Simulation summary

Compound  Symmetry  System  Method  Remark  Result
YMn2Ga4  I4/mmm  (101) surface, 8.0 Å film  r2SCAN+rVV10  -  DOS within ~0.2 eV of E_F 0.529 states/eV per atom; spin polarization ratio near the Fermi energy -30.23 %; largest on-site spin moment 4.154 Bohr magnetons
TaPt2  -  (001) film, about 10 Å thick  DFT (PBEsol)  -  DOS within ~0.2 eV of E_F 0.579 states/eV per atom
ordered Hf0.2Zr0.4Ti0.4N(001) slab  No. 71  t_film = 15.6 Å  SCAN+rVV10  doubtful  DOS within ~0.2 eV of E_F 0.434 states/eV per atom
RuIr5(110) slab  No. 123  t_film = 5.7 Å  r2SCAN+SOC  doubtful  DOS within ~0.2 eV of E_F 1.196 states/eV per atom
InBi2Te4  No. 166  two-dimensional structure, thickness of 2 layers  vdW-DF-cx  -  DOS within ~0.2 eV of E_F 0.465 states/eV per atom
Nb5IrRh4  P4/mmm  (110) surface, 8.0 Å film  DFT (PBEsol)  -  DOS within ~0.2 eV of E_F 1.044 states/eV per atom
W6Mo  No. 139  -  HSE06 hybrid DFT  -  DOS within ~0.2 eV of E_F 0.331 states/eV per atom
Sr2Cu  No. 140  -  PBEsol+D3(BJ)  -  DOS within ~0.2 eV of E_F 0.847 states/eV per atom
Y2Pd6B(10-11) slab  No. 166  t_film = 9.7 Å  HSE06 hybrid DFT  doubtful  DOS within ~0.2 eV of E_F 0.272 states/eV per atom
LaScTiIr2  No. 119  -  HSE06 hybrid DFT  -  DOS within ~0.2 eV of E_F 0.750 states/eV per atom
Zr3Se  -  film with its surfaces parallel to the (110) planes, roughly 8 Å in thickness, outermost Zr sites occupied by Ti  DFT (PBEsol)  -  DOS within ~0.2 eV of E_F 1.300 states/eV per atom; spin polarization ratio near the Fermi energy 6.54 %; largest on-site spin moment 0.513 Bohr magnetons
LiRuO3  Pnma  (001) surface, 5.0 Å film  HSE06 hybrid DFT  -  DOS within ~0.2 eV of E_F 0.298 states/eV per atom
WIrO4(010) slab  No. 65  t_film = 10.0 Å  r2SCAN meta-GGA  -  DOS within ~0.2 eV of E_F 0.358 states/eV per atom
Rh8In  I4/mmm  -  DFT-LDA  -  DOS within ~0.2 eV of E_F 1.559 states/eV per atom
YPd2Si2  No. 139  -  r2SCAN meta-GGA  -  DOS within ~0.2 eV of E_F 0.463 states/eV per atom
La3Ni2N3P2(100) slab  No. 139  t_film = 5.7 Å  DFT (PBEsol)  -  DOS within ~0.2 eV of E_F 0.502 states/eV per atom
YTaAl  P4/nmm  (100) surface, 10.1 Å film  r2SCAN meta-GGA  -  DOS within ~0.2 eV of E_F 0.980 states/eV per atom
HfTa2Al2  -  (100) film, about 11 Å thick (on the ordered crystal's own axes)  r2SCAN meta-GGA  -  DOS within ~0.2 eV of E_F 0.841 states/eV per atom
ordered Ba0.5Ca0.5  No. 129  -  HSE06 hybrid DFT  -  DOS within ~0.2 eV of E_F 0.755 states/eV per atom; ⟨v_F⟩ 2.788 10⁵ m/s
ZrNbCGe  No. 164  -  rev-vdW-DF2  -  DOS within ~0.2 eV of E_F 0.379 states/eV per atom
W2SeTe3  Pm  sheet, 2 layers  r2SCAN-L  -  DOS within ~0.2 eV of E_F 0.175 states/eV per atom
HfTi2Si2  P4/mbm  (100) surface, 10.3 Å film  r2SCAN meta-GGA  -  DOS within ~0.2 eV of E_F 0.831 states/eV per atom
IrSnSe4  No. 12  two-dimensional structure, 1 ML  r2SCAN+D3(BJ)  -  DOS within ~0.2 eV of E_F 0.801 states/eV per atom
MgHf2Ni2(100) slab  No. 127  t_film = 10.8 Å  r2SCAN+rVV10  -  DOS within ~0.2 eV of E_F 0.757 states/eV per atom
W2ReS5Se  No. 8  -  DFT-LDA  -  DOS within ~0.2 eV of E_F 0.414 states/eV per atom
ZrPdIn2  -  (001) film, about 10 Å thick (on the ordered crystal's own axes), with Tl for the outermost In  HSE06 hybrid DFT  -  DOS within ~0.2 eV of E_F 0.433 states/eV per atom
PtNiZn3(001) slab  No. 15  t_film = 6.4 Å  HSE06 hybrid DFT  -  DOS within ~0.2 eV of E_F 0.340 states/eV per atom
CsCl-type CaHg(110) slab  No. 221  t_film = 15.8 Å  r2SCAN meta-GGA  -  DOS within ~0.2 eV of E_F 0.612 states/eV per atom
Au2GaSn2(010) slab  No. 36  t_film = 6.5 Å  DFT (PBEsol)  -  DOS within ~0.2 eV of E_F 0.283 states/eV per atom
Bi5Se8  F-43m  (001) surface, 17.9 Å film  DFT-LDA  -  DOS within ~0.2 eV of E_F 0.428 states/eV per atom
Fe7Ni3  -  film with its surfaces parallel to the (100) planes, slab thickness ca. 13 Å, Miller indices {110} referred to the underlying cubic lattice  HSE06 hybrid DFT  -  DOS within ~0.2 eV of E_F 0.356 states/eV per atom; spin polarization ratio near the Fermi energy -39.01 %; largest on-site spin moment 3.369 Bohr magnetons
FePd3Cu(100) slab  No. 63  t_film = 5.8 Å  r2SCAN meta-GGA  -  DOS within ~0.2 eV of E_F 0.596 states/eV per atom; spin polarization ratio near the Fermi energy -66.05 %; largest on-site spin moment 3.611 Bohr magnetons